Calculated properties

compound; space group; system; method; remark; magnetic moment [μB per atom]; lab value
H₂FeO₂; -; 2D sheet, -1% biaxial strain in its plane; r²SCAN; -; 0.80; -
HfVO4; P-4m2; at 20 GPa; rSCAN; -; 0.17; -
WV2O6; P42/mnm; -; PBE+U; -; 0.44; -
CsTiCl₃; No. 194; -1% biaxial strain in the (0001) plane; vdW-DF-cx; doubtful: the k-mesh, or the interpolation on it, may be too coarse; 0.23; -
YFe₂; No. 194; +2.25% biaxial strain in the (0001) plane, other dimensions held; GGA-PBE; -; 1.08; unstrained YFe2 (Fd-3m): saturation moment per atom 0.967 μB (0 K)
Lu₂Ru₃Fe₃Si₄; No. 10; -; GGA-PBEsol; -; 0.34; -
KGdSeTe; R3m; +1.5% biaxial strain in the (0001) plane; GGA-PBE; -; 1.75; -
Mn₂Fe₂PtNi₃; No. 38; +1% uniaxial strain along [100], other dimensions held; WC; -; 1.79; -